{"formula": "Ba2GeSb4S10", "sg": "P42/mbc", "xc": "r2SCAN+rVV10", "total magnetic moment per atom [μB/atom]": 0.00}
{"formula": "Zn(HCO2)(OH)", "sg": "Cc", "xc": "r²SCAN", "total magnetic moment per atom [μB/atom]": 0.00}
{"formula": "BeB2S4", "sg": "Pc", "xc": "r2SCAN, of the electrons alone", "optical refractive index": 2.444, "birefringence magnitude": 0.052}
{"formula": "TcHfH", "sg": "P4/nmm", "case": "NSP calculation", "xc": "r²SCAN", "ρ [g/cm³]": 12.10, "total density of states (TDOS) at E_F [per eV per atom]": 0.525}
{"formula": "orthorhombic Bi2Se3", "sg": "Pnma", "xc": "r2SCAN, of the electrons alone, at long wavelengths", "birefringence magnitude": 0.760, "optical refractive index": 3.898}
{"formula": "AgCa2LiP2", "sg": "Pnma", "xc": "r²SCAN", "total magnetic moment per atom [μB/atom]": 0.00}
{"formula": "NbNa2O2N", "sg": "Cmc21", "xc": "HSE06", "theoretical bandgap [eV]": 4.21}
{"formula": "Tl6Tm", "sg": "Fm-3m", "xc": "r²SCAN", "remark": "4f moments left out", "total magnetic moment per atom [μB/atom]": 0.00}